[r²SCAN+rVV10] bare Si(100), with buckled dimers (p(2×2)), methylsilane adsorbed, 1.18 nm² cell: Δμ per cell on adsorption (positive for positive end outward) = 0.40 e Å, ΔZPE for adsorption = 0.02 eV, harmonic-limit adsorption entropy at 250 °C, 1 bar = -140 J/(mol K)
[r²SCAN+rVV10] bare Cu(111) surface, H2O adsorbed on a full inhibitor layer of iodoethane (bound by EtI → C2H5* + I*; 2.7 per nm²), 1.48 nm² cell: Δμ per cell on adsorption (positive for positive end outward) = 0.09 e Å, Δφ on adsorption = -0.11 eV, ΔZPE for adsorption = 0.09 eV, harmonic-limit adsorption entropy at 250 °C, 1 bar = -140 J/(mol K)
[r²SCAN+rVV10] amorphous Al2O3 with 7.2 OH per nm², N,N-dimethylaniline adsorbed, 1.11 nm² cell (remark: one patch of a glass that a learned potential made; the slab has a lower form): Δμ per cell on adsorption (positive for positive end outward) = 0.41 e Å, ΔZPE for adsorption = 0.10 eV, harmonic-limit adsorption entropy at 250 °C, 1 bar = -215 J/(mol K)
[r²SCAN+rVV10] a-SiO₂ with a surface OH coverage of 4.1 per nm², hexanethiol adsorbed, 1.45 nm² cell (remark: one patch of a glass that a learned potential made; the slab has a lower form): Δμ per cell on adsorption (positive for positive end outward) = -0.12 e Å, ΔZPE for adsorption = 0.04 eV, harmonic-limit adsorption entropy at 250 °C, 1 bar = -188 J/(mol K)
[r²SCAN+rVV10] bare Mo(110) surface, MoF6 adsorbed, 1.12 nm² cell: Δμ per cell on adsorption (positive for positive end outward) = -0.71 e Å, Δφ on adsorption = 1.11 eV, ΔZPE for adsorption = -0.03 eV, harmonic-limit adsorption entropy at 250 °C, 1 bar = -154 J/(mol K)
[r²SCAN+rVV10] a-Si₃N₄ with 4.3 NH₂/nm² and 4.3 NH/nm², 1-octanethiol adsorbed, 2.33 nm² cell (remark: one patch of a glass that a learned potential made; the slab has a lower form): Δμ per cell on adsorption (positive for positive end outward) = -0.13 e Å, ΔZPE for adsorption = 0.05 eV, harmonic-limit adsorption entropy at 250 °C, 1 bar = -215 J/(mol K)
[r²SCAN+rVV10] bare W(110) surface, NH3 adsorbed on a full inhibitor layer of butanethiol (bound by BuSH → C4H9* + S* + ½ H2; 2.7 per nm²), 1.48 nm² cell (remark: includes a rearrangement of the surface): Δμ per cell on adsorption (positive for positive end outward) = 0.15 e Å, Δφ on adsorption = -0.19 eV, ΔZPE for adsorption = 0.17 eV, harmonic-limit adsorption entropy at 250 °C, 1 bar = -153 J/(mol K)
[r²SCAN+rVV10] amorphous Ta2O5 with 4.7 OH per nm², (cyclopentadienyl)trimethoxohafnium adsorbed, 1.27 nm² cell (remark: includes a rearrangement of the surface; one patch of a glass that a learned potential made; the slab has a lower form): Δμ per cell on adsorption (positive for positive end outward) = 0.04 e Å, ΔZPE for adsorption = 0.19 eV, harmonic-limit adsorption entropy at 250 °C, 1 bar = -318 J/(mol K)
[r²SCAN+rVV10] a-TiO₂ with a surface OH coverage of 4.1 per nm², (cyclopentadienyl)tris(dimethylamido)hafnium adsorbed, 1.46 nm² cell (remark: one patch of a glass that a learned potential made; the adsorbed molecule has a nearly broken bond): Δμ per cell on adsorption (positive for positive end outward) = 0.28 e Å, ΔZPE for adsorption = 0.15 eV, harmonic-limit adsorption entropy at 250 °C, 1 bar = -272 J/(mol K)
[r²SCAN+rVV10] amorphous HfO2 with 6.7 OH per nm², H2O adsorbed on a full inhibitor layer of CF3COOH (bound by CF3COOH + OH* → C2O2F3* + H2O; 4.2 per nm²), 1.19 nm² cell (remark: one patch of a glass that a learned potential made): Δμ per cell on adsorption (positive for positive end outward) = -0.07 e Å, ΔZPE for adsorption = 0.11 eV
[r²SCAN+rVV10] native copper oxide modeled as Cu₂O(100) with 5.6 bridging OH nm⁻², Hf(NO3)4 adsorbed, 1.43 nm² cell: Δμ per cell on adsorption (positive for positive end outward) = -0.60 e Å, ΔZPE for adsorption = 0.06 eV, harmonic-limit adsorption entropy at 250 °C, 1 bar = -226 J/(mol K)